Calculated properties

With r2SCAN+rVV10, we obtain for the reaction O-H* + Hf(NMe2)4 → O-Hf(NMe2)3* + HNMe2 (Hf(NMe2)4 = tetrakis(dimethylamido)hafnium) at a full inhibitor layer of trimethoxy(phenyl)silane (bound by SiPh(OMe)3 + H* → SiC8H11O2* + CH4O; 2.1 per nm²), less one molecule per cell, on amorphous SiO2 with 4.1 OH/nm² (lateral cell area: 1.45 nm²) (remark: not checked against measurements; a higher saddle may lie on the way; an unconfirmed saddle; one patch of a glass that a learned potential made; the reference layer relaxed to a lower form; the slab has a lower form) a transition-state energy relative to the separated reactants of -0.85 eV and an activation energy from the adsorbed state of 0.16 eV.